Calculations on an unsupported Ø 0.99 nm nanowire with [100] axial orientation, made of NbP (I4<sub>1</sub>md) (16 atoms per repeat, as Nb8P8, in a competing spin state with moments of up to 0.52 μB that sum to 0.49 μB) with RPBE on rescaled r²SCAN geometries yield a relative energy per 16-atom cell (above its spin state with moments of up to 0.5 μB that sum to 0.66 μB) of 0.007 eV.